Calculated properties

r2SCAN+rVV10 predicts that CsAg2I2Br (space group #11) has a mean Bader basin volume (Cs) of 39.9 Å³, a mean Bader basin volume (Ag) of 21.6 Å³, a mean Bader basin volume (I) of 45.0 Å³ and a mean Bader basin volume (Br) of 38.5 Å³.